DFT results

When a surface Si atom (bonded to 3 O, and to C of the adsorbate; 1.0 Å below the adsorbate-free surface's top heavy atom) beside reacted CH2 (turned into CH3O (with OH from the slab, on Si)) on α-quartz SiO2(0001) with 9.7 geminal silanols per nm² (coverage 0.70 per nm²) is calculated with r2SCAN on r2SCAN+rVV10 geometries (remark: other products may be lower), the ground-state Bader charge of Si is 3.11 e and the Si Bader charge (core-hole state, incl. hole charge) is 2.96 e.

We ran r2SCAN on r2SCAN+rVV10 geometries on a surface Si atom (bonded to O and 2 Si, and to O of the adsorbate; 1.4 Å below the adsorbate-free surface's top heavy atom) beside reacted benzaldehyde (inserted into a surface Si-Si bond) on Si(100)-(2×1), with one OH and one H on each dimer, and every OH on the same side of the row (coverage 0.85 per nm²) (remark: other products may be lower) and found that its ground-state Bader charge of Si is 1.70 e and its Si Bader charge (core-hole state, incl. hole charge) is 0.88 e.